DFT results

1. HfBaGe2O7 (C2, #5): DFT (r2SCAN) elastic constant C11 246 GPa, elastic constant C12 64.5 GPa, elastic constant C13 89.1 GPa, elastic constant C22 135 GPa, elastic constant C23 105 GPa, elastic constant C33 186 GPa